Calculated properties

ScPO<sub>4</sub>(100)–Fe(110) interface by r2SCAN+rVV10 => interface spacing 1.83 Å
ZrB12 on InAs(001) by r2SCAN => interfacial energy σ 1.53 J m-2